Ta (tantalum metal) in Im-3m, Ag_i diffusion; DFT-r2SCAN (remark: not checked against measurements; activation energies built on it missed their lab check); 3D migration barrier: 0.11 eV
the Cu adatom on fcc Cu(311), ideal cut; DFT-r2SCAN (remark: this method missed its lab check); hopping barrier along [0-11]: 0.35 eV; Q (E_form + E_mig, diffusion ∥ [0-11]): 0.58 eV; barrier height for migration crosswise to [0-11]: 0.97 eV; Q (E_form + E_mig, diffusion ⊥ [0-11]): 1.20 eV
TaSi2 (tantalum disilicide) in P6_222, vacancy-mediated migration of Ru, substitutional on the Ta site, paired with V_Ta; DFT-r2SCAN (remark: not checked against measurements; an upper bound; activation energies built on it missed their lab check); activation energy for migration in the [001] direction: 6.00 eV; upper bound on the 3D migration barrier: 6.18 eV; highest transition-state energy among the impurity hops, referenced to the ground-state impurity–vacancy complex: 4.35 eV
NiAl (nickel monoaluminide) in Pm-3m, vacancy-mediated migration of Pt, substitutional on the Ni site, paired with V_Ni; DFT-r2SCAN (remark: not checked against measurements; activation energies built on it missed their lab check); 3D migration barrier: 3.08 eV; highest transition-state energy among the impurity hops, referenced to the ground-state impurity–vacancy complex: 3.08 eV